- gaseous Hf(SiMe3)Cl3, name: trichloro(trimethylsilyl)hafnium: ωB97M-V without VV10//ωB97X-D3(BJ) dipole moment 0.81 D
- amorphous SiO<sub>2</sub> with 4.1×10¹⁴ OH/cm², reaction O-H* + HfCl4 → O-HfCl3* + HCl at a full inhibitor layer of trimethoxy(propyl)silane (bound by Si(nPr)(OMe)3 + H* → SiC5H13O2* + CH4O; 2.8 per nm²), 1.45 nm² cell, gas at 10 Pa: transition-state theory on rev-vdW-DF2//r2SCAN+rVV10 (remark: not checked against measurements; an unconfirmed saddle; one patch of a glass that a learned potential made; the separated products may be too high; the slab has a lower form; with estimated vibrations) log10 of the site-normalised net rate (s⁻¹) at 150 °C, parallel reactions not considered -7.1, log10 of the site-normalised net rate (s⁻¹) at 250 °C, parallel reactions not considered -6.0, log10 of the site-normalised net rate (s⁻¹) at 350 °C, parallel reactions not considered -5.3
- amorphous Al<sub>2</sub>O<sub>3</sub> with 7.2×10¹⁴ OH/cm², MoO2Cl2 adsorbed on a full inhibitor layer of ethanethiol (bound by EtSH + OH* → C2H5S* + H2O; 4.5 per nm²), less one molecule per cell,, 1.11 nm² cell: ωB97M-V//r2SCAN+rVV10 (remark: not checked against measurements; one patch of a glass that a learned potential made; the slab has a lower form) ΔE<sub>ads</sub> for the molecularly adsorbed state (negative = stable) -1.16 eV
- bare W(110), ordered monolayer of the phosphonic acid C8H19O3P (R-PO(OH)2 → RPO3H* + ½ H2, R = octyl): BEEF-vdW on rev-vdW-DF2 geometries (remark: not checked against measurements; a small difference, which magnifies errors) energy change per molecule added on taking the packing density from 3.54 to 4.04 per nm² (negative if energy is released) -2.3 eV, energy change per molecule added on taking the packing density from 4.04 to 4.72 per nm² (negative if energy is released) -3.2 eV